Calculated properties

transition-state theory on optB88-vdW//r2SCAN+rVV10 run on bare copper(111), reaction OctSH → C8H17S* + H* (by S-H scission; OctSH = 1-octanethiol), 1.48 nm² supercell, gas pressure 10 Pa (remark: r2SCAN+rVV10 missed its lab check on sticking probabilities; assumes that the H is carried off) finished: common logarithm of the net per-site reaction rate in s⁻¹ at 150 °C, competition from other reactions ignored = 4.3, common logarithm of the net per-site reaction rate in s⁻¹ at 250 °C, competition from other reactions ignored = 4.3, common logarithm of the net per-site reaction rate in s⁻¹ at 350 °C, competition from other reactions ignored = 4.2, common logarithm of the net per-site reaction rate in s⁻¹ at 450 °C, competition from other reactions ignored = 4.1
scalar-relativistic r2SCAN run on He–Os pair (neutral atoms, isolated), most stable electronic state found, plus sign indicates excess positive charge on the Os side finished: dipole moment at a separation of 0.35 Å = 0.55 D, dipole moment at a separation of 0.4 Å = 0.68 D, dipole moment at a separation of 0.45 Å = 0.80 D, dipole moment at a separation of 0.5 Å = 0.91 D, dipole moment at a separation of 0.6 Å = 1.08 D, dipole moment at a separation of 0.7 Å = 1.15 D
DFT (r2SCAN) run on tetragonal (P42/nmc) Hf0.5Zr0.5O2 doped with 6.25 at.% Ge (cation basis), εxx = εyy = -3% referred to the polar phase's (111) plane, this phase's own lowest-energy orientation, one SQS realization, Hf15Zr15Ge2O64 (remark: not checked against measurements; the tetragonal cell is distorted, and is tetragonal only on average) finished: tr(ε∞)/3 = 4.75
ωB97M-V//ωB97X-D3(BJ) run on gaseous Pt(acac)2, name: bis(acetylacetonato)platinum (remark: not checked against measurements) finished: vertical IP = 7.69 eV, adiabatic ionisation potential (AIP) = 7.47 eV, EA_adiab = 0.02 eV, negative-ion vertical detachment energy = 0.25 eV
CCSD(T)//PBE0-D3(BJ) run on gas-phase reaction AsMe2 → AsMe + Me finished: bond dissociation enthalpy at 298 K = 245.7 kJ mol⁻¹
r2SCAN+rVV10//rev-vdW-DF2 run on elementary step CHC* + * → C2* + H* on Rh(211) (remark: the same calculation in rev-vdW-DF2 missed its lab check; the slab's lower magnetic state isn't used) finished: ETS − EIS, with the adsorbed reactant as initial state = 1.05 eV
PBE0-D3(BJ)//ωB97X-D3(BJ) run on gas-phase dissociative electron attachment e⁻ + TaO(OMe)2 → Ta(OMe)2⁻ + O (remark: not checked against measurements; a ground state's spin is unsure) finished: minimum energy thermochemically required for the reaction at 0 K = 7.32 eV
B3LYP-D4/C-PCM run on first intermediate in the cleavage of the Si–N bond of the SiCN cluster model Si(NH2)3-NHSi(CH3)3 by H3PO4 in aqueous solution, 3 further explicit waters, etchant at 1 mol/L, associative path; at this point: adduct finished: length of the Si–N bond to the leaving group = 1.753 Å, d(Si–O) of the new bond = 1.923 Å, angle θ between the newly formed bond and the bond to the leaving group (LG) = 90 deg
RPBE run on single S adatom on the Ni(111) surface finished: shortest distance to an Ni atom at the transition state of the lowest-barrier hop = 2.11 Å, adatom height at the transition state of the easiest hop, relative to the clean surface's outermost atom = 1.58 Å, Bader partial charge at the lowest-barrier hop's transition state = -0.51 e, magnitude of the Hirshfeld atomic spin population N↑ − N↓ of the adatom at the easiest hop's saddle point = 0.09 μB
ωB97M-V/SMD//B3LYP-D4 with no outer waters run on [SnF4(OH)2]²⁻ anion in water, geometry: octahedral, multiplicity: 1 finished: lowest Sn–F bond order (Wiberg) = 0.42, largest Sn–F Wiberg bond order = 0.44, Sn–OH Wiberg bond index = 0.56
transition-state theory on HSE06-D3(BJ)//r2SCAN+rVV10 run on a-Ta2O5 slab with 4.7 surface OH per nm², reaction O-H* + Ru(dmpd)2 → O-Ru(dmpd)* + Hdmpd (Ru(dmpd)2 = bis(2,4-dimethylpentadienyl)ruthenium), 1.27 nm² supercell, gas pressure 10 Pa (remark: r2SCAN+rVV10 missed its lab check on sticking probabilities; a higher saddle may lie on the way; an upper limit; one patch of a glass that a learned potential made; the slab has a lower form) finished: Arrhenius activation energy for reaction from the adsorbed state (250 °C) = 0.46 eV, log10(k/s⁻¹) from the adsorbed state at 250 °C = 8.1, base-10 logarithm of the reactive sticking coefficient, 250 °C = 0.0
PBE0-D3(BJ)//ωB97X-D3(BJ) run on gas-phase dissociative electron attachment e⁻ + AsEt2 → AsEt + C2H5⁻ (remark: not checked against measurements) finished: minimum energy thermochemically required for the reaction at 0 K = 2.78 eV